PtInSi (F-43m)
functional: PET-MAD-S 1.6 (machine-learned potential)
bulk modulus: 120 GPa

chalcopyrite AgInS2 (I-42d), -4.5% biaxial strain in the (001) plane
functional: DFT-PBEsol
theoretical band gap: 0.2 eV
experiment: unstrained AgInS2 (chalcopyrite, I-42d): band gap = 1.87 eV (300 K)

NSnY2 (R-3m)
functional: rev-vdW-DF2
volume: 21 Å³/atom

Ca2LaNbO6 (R3), +2% biaxial strain in the (0001) plane
functional: DFT-PBEsol
lowest optical phonon at the zone centre (negative if imaginary): 131.5 cm⁻¹
mean electronic relative permittivity: 4.555
long-wavelength refractive index (mean over directions): 2.134
birefringence (extraordinary less ordinary index): -0.068

AlMg4 (Immm)
functional: BEEF-vdW
energy of formation: 0.0 eV/atom

Be2CdHgSe4 (I-4)
functional: PET-OMat-S+D3(BJ) (machine-learned potential)
volume: 22 Å³/atom

α-Sn (Fd-3m)
functional: HSE12s
theoretical band gap: 0.0 eV
experiment: band gap = 0.0 eV (α (gray tin), zero-gap)

ScSnTe (P4/nmm), at 4 GPa
functional: DFT-PBEsol
volume: 23 Å³/atom